{"formula": "Mo(110), with half a layer of O in threefold hollows (2×1)", "case": "surface O atom (bonded to H and 3 Mo; 0.2 Å above the adsorbate-free surface's top heavy atom) beside reacted hexafluoroacetylacetone (enol) (split into C5HF6O2 (on Mo) and H (on O)), coverage 0.89 per nm²", "xc": "r2SCAN ΔSCF on r2SCAN+rVV10 geometries", "remark": "its lab check passed, but had no case like this; other products may be lower", "EB(O 1s) (EF = 0, calibrated to one experimental line) [eV]": 532.32}
{"formula": "one additional O atom incorporated in an amorphous Ta₄N₅ matrix", "case": "in one cell, at the highest saddle of the easiest endless path, with nearby atoms Ta 1.96, Ta 1.96, Ta 2.07 Å away, without zero-point energy", "xc": "RPBE on rescaled r2SCAN geometries", "remark": "not checked against measurements; for H in metallic glasses such barriers are mostly above the measured ones; a learned potential made the glass", "per-atom activation energy of the permeation coefficient with spin-triplet O₂ gas as the reference [eV]": -0.52, "diffusion activation energy [eV]": 2.75}
{"formula": "amorphous In-Ga-Zn oxide (In:Ga:Zn = 3:2:1)", "case": "O atom (neighbours Ga at 1.84 Å (which has 4 O), Zn at 1.96 Å (4 O), In at 2.04 Å (4 O); 2.72 Å from the defect) at an O vacancy (charge +2; the missing O was bonded to 2 In and 1 Zn; nearest metals In at 2.3 Å, In at 2.6 Å, Zn at 2.8 Å, Ga at 2.9 Å and Ga at 3.4 Å)", "xc": "HSE06 ΔSCF on r2SCAN geometries", "remark": "not checked against measurements; a learned potential made the glass; without the cell's charged background, about 0.2 eV higher per unit of positive charge", "core-electron binding energy shift ΔCEBE of O 1s from the O mean in the defect-free film [eV]": 0.27}
{"formula": "ScNi₄As₂", "sg": "P4₂/mnm, #136", "case": "r2SCAN structure", "xc": "HSE06", "average Fermi velocity [×10⁵ m/s]": 4.05}
{"formula": "lone tungsten atom on a free-standing one-layer 1H-MoTe₂ membrane with one missing Te atom in the top face", "xc": "HSE06+rVV10 on r2SCAN+rVV10 geometries", "remark": "the same calculation in r2SCAN+rVV10 missed its lab check", "binding strength at the deepest site, measured from the isolated atom (positive if bound) [eV]": 6.44, "energy of the transition state for crossing the sheet, with the free atom as zero [eV]": -2.11, "energy at the global minimum site vs. adatom on the pristine sheet [eV]": -4.75, "ETS for penetration vs. adatom on the pristine sheet [eV]": -0.42}
{"formula": "2H-moly disulfide", "case": "Ni on the Mo site (NiMo)", "xc": "HSE06", "remark": "a charge may not be stable; less sure for a partly filled d or f shell; a lower state may be missing; this method missed its lab check", "(0/-) CTL above the VBM [eV]": 0.48, "(0/-) CTL below the CBM [eV]": 0.97, "(-/2-) CTL above the VBM [eV]": 1.29, "(-/2-) CTL below the CBM [eV]": 0.16, "(2-/4-) CTL above the VBM [eV]": 1.31, "(2-/4-) CTL below the CBM [eV]": 0.14}
{"formula": "gaseous Ru(allyl)Br⁺", "case": "quartet, cation of: (allyl)bromoruthenium", "xc": "r2SCAN-D4//ωB97X-D3(BJ)", "remark": "a ground state's spin is unsure", "ΔEel(quartet → doublet) [eV]": 0.18}
{"formula": "Cu substituting for Al at the asymmetric 31° grain boundary (-5 -3 4)/(-3 2 1) in θ-CuAl2", "case": "lowest arrangement found, 7.25 antisite atoms per nm²", "xc": "r2SCAN", "remark": "not checked against measurements; may depend on the cell's size", "mean E_seg per antisite atom (vs. substitutional site in bulk CuAl₂, negative = bound) [eV]": -0.67}
{"formula": "a-SiO₂ (1.4 free OH nm⁻²)", "case": "etch step (*O)3SiF + HF(g) + H2O(g) → (*O)2SiF2 + *OH + H2O(g) (HF breaking the Si-O back bond, with H2O as the proton's relay), at the Si that starts bonded to F at 1.58, O at 1.62, O at 1.64 and O at 1.66 Å, whose 1.66 Å bond breaks, 1.45 nm² cell", "xc": "r2SCAN+rVV10", "remark": "one patch of a glass that a learned potential made; one site of one small amorphous model; the surface is metastable, as it has a lower form", "Si-F distance at the transition state (a bond that the reaction forms) [Å]": 2.16, "O-H distance at the transition state (a bond that the reaction forms, shorter of two) [Å]": 1.32, "O-H distance at the transition state (a bond that the reaction forms, longer of two) [Å]": 2.56, "scissile F–H bond length in the transition structure [angstrom]": 1.05, "scissile O–H bond length in the transition structure [angstrom]": 0.97, "scissile Si–O bond length in the transition structure [angstrom]": 1.71}
{"formula": "gaseous WHCl5", "case": "name: pentachlorohydridotungsten", "xc": "binary-encounter-Bethe (BEB) theory on Hartree-Fock orbitals with an ωB97M-V threshold", "remark": "not checked against measurements; Hartree-Fock's electronic state may differ from DFT's", "total electron impact ionisation cross-section at 12 eV [Å²]": 0.175, "total electron impact ionisation cross-section at 15 eV [Å²]": 1.76, "total electron impact ionisation cross-section at 20 eV [Å²]": 6.36, "total electron impact ionisation cross-section at 30 eV [Å²]": 12.8, "total electron impact ionisation cross-section at 50 eV [Å²]": 18.0, "total electron impact ionisation cross-section at 70 eV [Å²]": 19.0}
{"formula": "hydroxylated monoclinic ZrO2(-111), with 4.5 bridging OH per nm², carrying the product of O-H* + RuCp2 → O-Ru(C5H5)* + CpH", "case": "reaction Ru(C5H5)* + H2 → RuH* + CpH, 1.33 nm² cell", "xc": "ωB97M-V//r2SCAN+rVV10", "remark": "not checked against measurements; the precursor's own reaction is doubtful", "reaction energy before product desorption, relative to the separated reactants [eV]": 0.52, "ΔE_rxn (separated reactants → separated products) [eV]": 3.57, "desorption energy E_des of the gas-phase product [eV]": 3.06}
{"formula": "a-Ga-Zn-O (cation ratio Ga:Zn = 1:1)", "case": "Zn atom (neighbours O at 1.94, 1.97, 1.97 and 2.04 Å; nearest metal Zn at 2.97 Å; 2.79 Å from the defect) at interstitial H (charge 0; as H on metal; nearest metals Zn at 1.8 Å, Zn at 1.9 Å, Zn at 2.2 Å, Zn at 2.6 Å and Zn at 2.8 Å)", "xc": "HSE06 on r2SCAN geometries", "remark": "a learned potential made the glass; the structure isn't a minimum in HSE06; the isotropic part lacks core polarization; this form is never the stable one in HSE06", "contact hyperfine coupling to the Zn-67 nucleus [MHz]": -5.5, "principal ⁶⁷Zn HFCC (smallest in magnitude) [MHz]": -5.2, "principal ⁶⁷Zn hyperfine coupling constant of intermediate magnitude [MHz]": -5.5, "⁶⁷Zn hyperfine principal value (largest in magnitude) [MHz]": -5.8}
{"formula": "the reaction CCN* → CN* + C* on Si-terminated MnP-type RhSi(011) (axes b < a < c)", "xc": "RPBE//rev-vdW-DF2", "remark": "not checked against measurements", "energy change of the surface reaction, each species adsorbed on its own [eV]": 0.30}
{"formula": "a regular Si-N bond near the interface of Si3N4 on the polar faces of GaN", "case": "1.1 Å into the amorphous Si3N4 from interface 2, the N face, (000-1), of GaN against Si3N4, total charge 0, reaction: Si-N + HF → Si-F + H-N", "xc": "HISS", "remark": "one path at one site in one model; the bonds that change differ from those named; may include a change elsewhere in the stack; not checked against measurements", "ETS − EIS [eV]": 2.84, "Ea,rev [eV]": 3.47, "energy difference between final and initial states, E_f − Ei [eV]": -0.63}
{"formula": "amorphous In-Zn oxide (In:Zn = 1:3)", "case": "O atom (bonded to 3 In and 1 Zn at 1.96 to 2.62 Å), defect-free, quenched sample 2", "xc": "r2SCAN with semicore states", "remark": "such values missed their lab check; a learned potential made the glass", "¹⁷O QCC (C_Q) [MHz]": 1.57}
{"formula": "Si(111), with one H on each top Si atom", "case": "band of the antisymmetric C-H stretch of CH3 bonded to C (6 modes per cell) at the reacting site after the step Si-H* + Hf(NEtMe)4 → Si-Hf(NEtMe)3* + HNEtMe, 1.2 nm² cell", "xc": "r2SCAN+rVV10", "remark": "the product may have lower forms", "intensity-weighted band centre (harmonic) [1/cm]": 3091, "anharmonic frequency (Morse estimate) [1/cm]": 2962, "vibrational wavenumber in the harmonic approximation with hydrogen exchanged for deuterium [1/cm]": 2289}
{"formula": "monoclinic hafnium(IV) oxide", "case": "C–H complex (C_O–Hᵢ), on the O site with 4 Hf neighbours at a mean 2.20 Å, net spin 1 μB at charge -2 and 0 μB at charge -3", "xc": "r2SCAN", "remark": "one charge is never the lowest (negative U); the pair isn't bound at some charges; the host also self-traps holes; such barriers missed their lab check, and real ones can be far lower", "Marcus activation energy for hole capture by the defect in charge state -3 [eV]": 0.65}
{"formula": "the Σ7 (21-30)[0001] symmetric tilt grain boundary in hcp Ru", "xc": "r2SCAN", "site-to-nucleus distance of the largest interstitial site [angstrom]": 2.02}
{"formula": "rock-salt lutetium monotelluride", "case": "r2SCAN structure", "xc": "LAK", "remark": "without dispersion, so weakly bound layers or chains may lie too far apart; the lattice has imaginary phonons at 295 K in one or more functionals", "ballistic-limit conductance per cross-sectional area, current crossing the (001) plane [×10¹⁵ S/m²]": 0.596, "ballistic-limit conductance per cross-sectional area, current crossing the (110) plane [×10¹⁵ S/m²]": 0.663, "ballistic-limit conductance per cross-sectional area, current crossing the (111) plane [×10¹⁵ S/m²]": 0.697}
{"formula": "indium gallium zinc oxide", "sg": "P2/m, #10", "case": "H–O complex (Hᵢ–Oᵢ), with its cations ordered, net spin 1 μB at charge +2 and 0 μB at charge +1, in a metastable form at charge +1", "xc": "HSE06", "remark": "the pair isn't bound at some charges", "(2+/+) CTL above the VBM [eV]": 0.51, "(2+/+) CTL below the CBM [eV]": 2.51}
{"formula": "breaking of the H–I bond of surface-bound HI, giving H* and I*, on Rh(111) predosed to 6.0 I per nm²", "case": "1.01 nm² cell", "xc": "rev-vdW-DF2", "remark": "this method missed its lab check on clean surfaces' barriers; any barrier to entering the layer is left out; the saddle is mainly another motion than the bond's breaking", "ETS relative to the gas-phase reactant [eV]": -0.39}
{"formula": "van der Waals stack of two oppositely oriented ZrSe₂ monolayers in the AbC AcB arrangement", "case": "sites lettered from the bottom, anions in capitals, doped by two symmetric gates, carriers at 300 K, atoms held fixed", "xc": "r2SCAN+rVV10", "remark": "not checked against measurements; rough if the carriers fill a light pocket", "Fermi level relative to the valence band maximum at a hole density of 3×10¹³ cm⁻² [meV]": -110, "Fermi level relative to the valence band maximum at a hole density of 1×10¹³ cm⁻² [meV]": -39, "Fermi level relative to the valence band maximum at a hole density of 0.3×10¹³ cm⁻² [meV]": 13, "Fermi energy measured from the conduction band edge at a sheet electron density of 0.3×10¹³ cm⁻² [meV]": -56, "Fermi energy measured from the conduction band edge at a sheet electron density of 1×10¹³ cm⁻² [meV]": -26, "Fermi energy measured from the conduction band edge at a sheet electron density of 3×10¹³ cm⁻² [meV]": 6}
{"formula": "amorphous Si₃₆F₈O₆₈ representing fluorosilicate glass (SiOF) with 7 at.% F", "case": "reaction Si-O + H2O → Si-OH + H-O of one molecule with one Si-O bond, at one 1.63 Å bond picked for a low transition state and for a low product, with the attacked Si bonded to 4 O, and the leaving O to 2 Si at an angle of 123° to the bond", "xc": "r2SCAN+rVV10", "remark": "the glass is a bond-switching model", "ZPE correction to the energy of the reactant complex (relative to the isolated molecule and pristine glass) [eV]": 0.09, "transition-state ΔZPE with respect to the free molecule and the bare glass [eV]": 0.01, "ZPE correction to the reaction energy (from the gas-phase molecule and pristine glass) [eV]": 0.11}
{"formula": "H-covered 2×2 GaP(001) surface", "case": "reaction CH3(g) + H* → CH4(g) (abstraction by a radical) at a surface P atom, one H on each dimer, 1.18 nm² cell", "xc": "rev-vdW-DF2//r2SCAN+rVV10", "remark": "r2SCAN+rVV10 missed its lab check on barriers; no saddle was found", "effective energy barrier including the desorption step (largest climb from any state to any later state) [eV]": 0.15}
{"formula": "vitreous HfSiO₄", "case": "reaction Hf-O + NH3 → Hf-NH2 + H-O of one molecule with one Hf-O bond, at one 2.07 Å bond picked as typical, with the attacked Hf bonded to 6 O, and the leaving O to 1 Si and 2 Hf at angles of 100° and 141° to the bond", "xc": "transition-state theory on r2SCAN+rVV10", "remark": "not checked against measurements; a learned potential made the glass; may be several orders of magnitude too high; the search is unsure in glasses with a metal; the attacked bond doesn't fully break; no tunnelling or back reaction", "base-10 logarithm of the unimolecular rate constant in s⁻¹ for reaction of the pre-reactive complex at 25 °C": -14.6, "reaction rate per bond at 25 °C in equilibrium with a gas reservoir at 1 bar (log10 of the value in s⁻¹)": -18.3}
{"formula": "ordinary oxygen site in the vicinity of the interface of amorphous Al₂O₃ on amorphous InGaZnO₄", "case": "0.7 Å into the amorphous InGaZnO4 from interface 2, total charge +1, reaction: O-H → H on another O, sought towards the channel's middle", "xc": "HSE06", "remark": "one path at one site in one model; the products have a lower arrangement; not checked against measurements", "Ea,rev [eV]": 0.17, "energy difference between final and initial states, E_f − Ei [eV]": 0.10}
{"formula": "Cl-passivated Si(001)-(2×1)", "case": "reaction AsH3(g) + Cl* → AsH2* + HCl(g) (exchange with a surface group; the two bonds swap partners) at a surface Ge atom next to Ge, 2.36 nm² cell", "xc": "transition-state theory on rev-vdW-DF2//r2SCAN+rVV10", "remark": "not checked against measurements", "decadic logarithm of the rate per available site in 1/s, from the gas phase over the barrier, at 1 Torr and 400 °C": -3.1, "decadic logarithm of the rate per available site in 1/s, from the gas phase over the barrier, at 1 Torr and 600 °C": -1.8, "decadic logarithm of the rate per available site in 1/s, from the gas phase over the barrier, at 1 Torr and 800 °C": -1.0, "decadic logarithm of the rate per available site in 1/s, from the gas phase over the barrier, at 1 Torr and 1000 °C": -0.3}
{"formula": "perovskite superlattice with SrTiO₃ and SrSnO₃ layered parallel to the (111) plane", "case": "1 and 1 cation planes in turn, stress-free, space group P21/c, pseudocubic axes a ≤ b ≤ c, single domain at 0 K and fixed strain", "xc": "LDA", "remark": "the same calculation in r2SCAN+rVV10 missed its lab check; omits the quantum motion that keeps real SrTiO3 non-polar", "directionally averaged static relative permittivity εr": 28.3, "out-of-plane εs": 26.6, "static κ along the a axis": 28.1, "static dielectric constant along b": 28.3, "static permittivity εc": 28.3}
{"formula": "an isolated pair of neutral B and Sb atoms", "case": "lowest electronic state found, classical scattering by the repulsive part of the potential, B striking Sb at rest, by laboratory energy", "xc": "scalar-relativistic r2SCAN", "remark": "not checked against measurements", "nuclear stopping cross-section Sn(E) at E = 109 eV [eV Å²]": 43.4, "nuclear stopping cross-section Sn(E) at E = 327 eV [eV Å²]": 72.8, "nuclear stopping cross-section Sn(E) at E = 1089 eV [eV Å²]": 113, "nuclear stopping cross-section Sn(E) at E = 3266 eV [eV Å²]": 144}
{"formula": "wz-AlN with a cation-site In concentration of 8.33%", "case": "(0001) film at 0% biaxial strain, one quasi-random Al44In4N48 cell", "xc": "PBEsol", "remark": "not checked against measurements", "lattice constant a [angstrom]": 3.146, "lattice constant c [angstrom]": 5.048}
{"formula": "wurtzite GaN with Lu on 4.17% of the cation sites", "case": "stress-free, one quasi-random Ga46Lu2N48 cell", "xc": "r2SCAN+rVV10", "volume/cation [Å³]": 23.00, "c/a": 1.624, "internal parameter u averaged over the cell": 0.3774}
{"formula": "perovskite superlattice with SrTiO₃ and LaScO₃ layered parallel to the (110) plane", "case": "1 and 1 cation planes in turn, stress-free, space group P21, pseudocubic axes a ≤ b", "xc": "LDA", "remark": "not checked against measurements; omits the quantum motion that keeps real SrTiO3 non-polar", "mean polar off-centring of titanium along the a axis [angstrom]": 0.000, "mean Ti polar displacement ⟨ub⟩ [angstrom]": 0.000, "mean polar off-centring of titanium along the c axis [angstrom]": 0.092}